crystal	space group	case	theory	relative change in the (0001) interplanar spacing [%]
Hf2Ti3C5	R-3m	-1% biaxial strain in the (0001) plane	GGA-PBE	0.560
2H-SnS2	P-3m1	+1.2% biaxial strain in the (0001) plane	PBE+D3(BJ)	-1.104
alpha-quartz SiO2	P3221	-2% biaxial strain in the (0001) plane	GGA-PBEsol	0.377
WMoSe2Te2	P3m1	+1.5% biaxial strain parallel to (0001)	rVV10	-0.781
Be2Hf2AlSb	P-6m2	-1.6% biaxial strain parallel to (0001)	LDA	1.384
Sn2S3Se	P3m1	+0.75% biaxial strain in the (0001) plane	PBE+D3(BJ)	-0.642
6H-ZnS	-	+1.6% biaxial strain parallel to (0001)	GGA-PBEsol	-1.019
ZnAl2SnO6	P-3m1	-2% biaxial strain in the (0001) plane	PBE+D3(BJ)	3.011
Ti2S3Te	P3m1	+1% biaxial strain parallel to (0001)	PBE+D3(BJ)	-0.446
WMoN2	P-3m1	+2.4% biaxial strain parallel to (0001)	GGA-PBEsol	-1.475
GeBiGa3Te7	P3m1	-0.75% biaxial strain parallel to (0001)	r2SCAN+rVV10	0.698
Ge5SiN8	R-3m	-2.4% biaxial strain parallel to (0001)	GGA-PBEsol	0.760
W3Mo	R-3m	-1% biaxial strain parallel to (0001)	r²SCAN	0.893
HfTiSi2C4	P3m1	+3% biaxial strain in the (0001) plane	GGA-PBE	-1.589
La3Ag3Si2Ge	P-6	+0.5% biaxial strain parallel to (0001)	r²SCAN	-0.404
TaNbCo4	R-3m	+1.5% biaxial strain parallel to (0001)	GGA-PBEsol	-0.998
Au5CuSn6	P-3m1	+0.8% biaxial strain in the (0001) plane	r²SCAN	-0.489
Ni2Al5	R-3m	+1.6% biaxial strain in the (0001) plane	LDA	-0.741
SnBi4Te7	P-3m1	+1.2% biaxial strain in the (0001) plane	rev-vdW-DF2	-1.344
W3MoS8	P-6m2	-0.75% biaxial strain parallel to (0001)	PBE+D3(BJ)	0.252
Pd4Ni3	R-3m	+2% biaxial strain in the (0001) plane	GGA-PBEsol	-1.532
MnSnO3	R3c	-3% biaxial strain parallel to (0001)	GGA-PBEsol	3.562
LuF3	P-3m1	-1.2% biaxial strain in the (0001) plane	GGA-PBE	0.206
GeBi2Sb2Te7	P3m1	-1.6% biaxial strain parallel to (0001)	rev-vdW-DF2	1.722